First-principles data

Calculations on the etch step (*O)2(*S)SiF + HCl(g) → (*O)(*S)SiClF + *OH (HCl breaking the Si-O back bond; S in place of one of the site's O neighbours) on hydroxylated α-cristobalite SiO₂(101) with 4.9 single silanols per nm² (simulation cell with a 1.63 nm² cross-section parallel to the surface) with r²SCAN+rVV10 yield a Si-Cl distance at the transition state (a bond that the reaction forms) of 2.46 Å, a O-H distance at the transition state (a bond that the reaction forms) of 0.99 Å, a Cl-H distance at the transition state (a bond that the reaction breaks) of 2.14 Å, a Si-O distance at the transition state (a bond that the reaction breaks) of 1.82 Å and a lower bound on the transition state's imaginary frequency of 142 cm-1.